Calculations on CsIrS2 (space group No. 166) with r2SCAN shifted to the HSE06 gap yield a computed absorption onset relative to the band gap of 0.25 eV, an E_onset (direct absorption, α = 10/μm) of 2.91 eV, a direct absorption coefficient at 589 nm of 0.00 per μm and a η_max of an ideal 0.5 μm thick solar cell (direct transitions only) of 10.9 %.